When the surface reaction CH3CH2CHC_ads → CH3CHCHC_ads + H_ads on single-crystal Rh(100) is calculated with rev-vdW-DF2 (remark: not checked against measurements), the ΔEr (each adsorbed species calculated separately) is -0.16 eV.